amorphous SiO₂ with 4.1 OH/nm², 1,2-ethanedithiol adsorbed, 1.45 nm² supercell by r2SCAN+rVV10 (remark: one patch of a glass that a learned potential made; the slab has a lower form) -> μ_cell(after adsorption) − μ_cell(before adsorption), positive for the positive end outward -0.28 e Å, shift in the adsorption energy due to zero-point vibrations 0.03 eV, entropy change upon adsorption within the harmonic approximation, T = 250 °C, p = 1 bar -160 J/(mol K)